| Compound | Case | Functional | Remark | Result |
|---|---|---|---|---|
| Si vacancy with 2 extra H atoms near the SiO2/Si(001) interface in model 2 | located in Si, interface 1 at a distance of 2.7 Å | HISS | one site in one model; includes a wider rearrangement of the stack; not checked against measurements | energy released on binding 2 free H atoms at constant charge 0 6.32 eV; energy to remove 2 H atoms to the free-atom limit, Fermi level at the top of the Si valence band 5.92 eV; binding energy of 2 H atoms with respect to free atoms, positive for bound, Fermi level at the middle of the Si band gap 6.32 eV; energy to remove 2 H atoms to the free-atom limit, Fermi level at the bottom of the Si conduction band 5.71 eV |
| Si vacancy with 2 added H atoms near the Si2N2O/Si(001) interface | located in Si, interface 1 at a distance of 3.5 Å | HISS | one site in one model; a broken-symmetry spin state; an unsure charge correction; not checked against measurements | energy released on binding 2 free H atoms at constant charge +1 8.21 eV; energy to remove 2 H atoms to the free-atom limit, Fermi level at the top of the Si valence band 8.21 eV; binding energy of 2 H atoms with respect to free atoms, positive for bound, Fermi level at the middle of the Si band gap 7.65 eV |
| complex of one oxygen vacancy and 2 hydrogen atoms near the interface of amorphous HfO2 on single-layer MoS2 | depth in a-HfO2 = 1.1 Å, relative to interface 1 | HSE06+D3(BJ) | one site in one model; the defect moves or rebonds away from this site; a lower structure may be missing; not checked against measurements | energy released on binding 2 free H atoms at constant charge +2 4.38 eV |
| O vacancy with added 2 H near the interface of HfO2/SiO2 on Si(001) | located 0.1 Å into the amorphous SiO2 film from interface 1, the upper (001) silicon surface | DFT-r2SCAN | one site in one model; not checked against measurements | energy released on binding 2 free H atoms at constant charge 0 4.79 eV; energy to remove 2 H atoms to the free-atom limit, Fermi level at the top of the Si valence band 4.79 eV; binding energy of 2 H atoms with respect to free atoms, positive for bound, Fermi level at the middle of the Si band gap 4.79 eV; energy to remove 2 H atoms to the free-atom limit, Fermi level at the bottom of the Si conduction band 4.79 eV |
| an N vacancy with added 2 H near the interface of Si3N4 on the polar faces of GaN | 1.4 Å into the GaN from interface 1, the Ga face, (0001), of GaN against Si3N4 | HISS | one site in one model; its depth differs with its charge; not checked against measurements | energy released on binding 2 free H atoms at constant charge +1 4.33 eV; energy released on binding 2 free H atoms at constant charge 0 3.79 eV |
| O vacancy with added 2 H near the interface of amorphous Al2O3 on SnO(001) | depth in a-Al2O3 = 1.1 Å, relative to interface 1 | HSE06+D3(BJ) | one site in one model; not checked against measurements | energy released on binding 2 free H atoms at constant charge 0 5.66 eV; energy to remove 2 H atoms to the free-atom limit, Fermi level at the top of the SnO valence band 5.66 eV; binding energy relative to 2 free H atoms (positive if bound), Fermi level at mid-gap of SnO 5.66 eV; E_b relative to 2 isolated H atoms (E_b > 0 if bound), E_F at the conduction band minimum of SnO 5.66 eV |
| a regular As-As bond with added 2 H near the interface of Al2O3 on As-terminated In0.5Ga0.5As(001) | 1.2 Å into the In0.5Ga0.5As from interface 2, the lower As-terminated (001) face of In0.5Ga0.5As against Al2O3 | HISS | one site in one model; includes a wider rearrangement of the stack; not checked against measurements | energy released on binding 2 free H atoms at constant charge +1 4.84 eV |
| oxygen vacancy with 2 incorporated hydrogen atoms near the interface of amorphous ZrO2 on amorphous Al2O3 | depth in a-Al2O3 = 0.1 Å, relative to interface 1 | DFT-HSE06 | one site in one model; includes a wider rearrangement of the stack; a lower structure may be missing; not checked against measurements | energy released on binding 2 free H atoms at constant charge +2 4.44 eV |
| 2 H added to a Ga vacancy near the interface of a-Al2O3 deposited on a-InGaZnO4 | depth in a-InGaZnO4 = 2.2 Å, relative to interface 1 | DFT-r2SCAN | one site in one model; includes a wider rearrangement of the stack; the passivant doesn't stay bonded at the defect; an unsure charge correction; not checked against measurements | binding energy of 2 H relative to free atoms (positive = bound), with the Fermi level at the valence band maximum of amorphous InGaZnO4 9.22 eV |
| complex of one oxygen vacancy and 2 hydrogen atoms near the interface of HfO2 on GaN(0001) | 0.8 Å into amorphous HfO2 from interface 1 (Ga face, (0001), of GaN) | DFT-HSE06 | one site in one model; includes a wider rearrangement of the stack; not checked against measurements | energy released on binding 2 free H atoms at constant charge 0 4.82 eV; E_b relative to 2 isolated H atoms (E_b > 0 if bound), E_F at the conduction band minimum of GaN 4.82 eV |
| an O vacancy with added 2 H near the interface of amorphous SiO2 on amorphous InGaZnO4 | 5.6 Å into the amorphous SiO2 from interface 1 | DFT-r2SCAN | one site in one model; includes a wider rearrangement of the stack; an unsure charge correction; not checked against measurements | energy released on binding 2 free H atoms at constant charge +2 4.24 eV |
| oxygen vacancy with 2 incorporated hydrogen atoms near the interface of amorphous HfO2 on amorphous SiO2 | depth in a-HfO2 = 1.2 Å, relative to interface 1 | DFT-HSE06 | one site in one model; a nearby site is lower; a lower state of another sort isn't counted; not checked against measurements | energy released on binding 2 free H atoms at constant charge +1 4.26 eV |
| a regular Ge-Ge bond with added 2 H near the interface of nitrided GeO2 on Ge(001) | 1.1 Å into the Ge from interface 2 | DFT-r2SCAN | one site in one model; its rebonding leaves an atom further out short of a bond; not checked against measurements | energy released on binding 2 free H atoms at constant charge +1 5.07 eV |